Mo2Pt3 [P3m1], at a pressure of 12 GPa
functional: SCAN
DOS within ~0.2 eV of E_F: 0.786 states/eV per atom

As2WTe3 [P-3m1], on the lattice of As2SbTe3
functional: rev-vdW-DF2
DOS within ~0.4 eV of E_F: 0.700 states/eV per atom

Sr6Ga2O [Fm-3m]
functional: PBEsol
Poisson's ratio (Voigt–Reuss–Hill average): 0.336

WMo3Se8 [P-6m2], -3% biaxial strain in the (0001) plane
functional: rev-vdW-DF2
directionally averaged hole effective mass (harmonic mean): 0.743 m₀
elastic strain energy: 26.92 meV/atom
mean in-plane stress (negative in compression): -7.242 GPa